Q: What does r2SCAN+D3(BJ) give for a sheet of ZrSnS2Se2 (Cm) (2 layers) (remark: doubtful)?
A: The ionization potential is 6.40 eV.

Q: What does optB88-vdW give for the (010) surface of BaC2 (C2/c) (7.1 Å film) (remark: doubtful: the cells may differ in a second way, such as a distortion that only some of them made, so their differences needn't come from the stated change)?
A: The ionization potential is 4.18 eV.

Task: estimate the r2SCAN+D3(BJ) result for an ultrathin sheet of bulk Janus 2H-MoSSe (1 layer) (remark: doubtful).
Answer: ionization potential 6.20 eV

Task: estimate the r2SCAN+rVV10 result for an ultrathin sheet of trigonal ordered In₀.₅Ga₀.₅S₀.₅Te₀.₅ (P3̄m1) (3 layers) (remark: doubtful).
Answer: ionization potential 5.21 eV

Q: What does hybrid DFT (HSE06) give for a monoclinic Hf₃Ca₂O₈(110) slab (C2/m) (10.9 Å film)?
A: The ionization potential is 6.93 eV.

Q: What does hybrid DFT (HSE06) give for a (001)-oriented surface of monoclinic silver tellurite (Ag₂TeO₃) (P2₁/c) (10.8 Å film)?
A: The ionization potential is 5.74 eV.

Task: estimate the hybrid DFT (HSE06) result for a film with its surfaces parallel to the (112̄0) planes of ZnKP (about 10 Å thick (on the ordered crystal's own axes), with Na for the outermost K).
Answer: ionization potential 4.22 eV

Q: What does r2SCAN+D3(BJ) give for an ultrathin sheet of monoclinic ZnSnS₂ (Cm) (3 layers) (remark: doubtful)?
A: The ionization potential is 6.10 eV.

Q: What does DFT (r2SCAN) give for the (110) surface of RbSnCl2I (P21/m) (9.2 Å film)?
A: The ionization potential is 6.38 eV.

Task: estimate the hybrid DFT (HSE06) result for a film with its surfaces parallel to the (001) planes of VSiO₃ (about 10 Å thick (on the ordered crystal's own axes), with S for the outermost O).
Answer: ionization potential 4.51 eV

Task: estimate the optPBE-vdW result for a monoclinic ZrRb₂Cl₄Br₂(010) slab (C2/m) (10.9 Å film).
Answer: ionization potential 7.09 eV

Q: What does HSE12s give for a rhombohedral AlGa₄N₂P₃(112̄0) slab (R3m) (7.2 Å film) (remark: doubtful: this k-mesh is coarse for a metal)?
A: The ionization potential is 5.91 eV.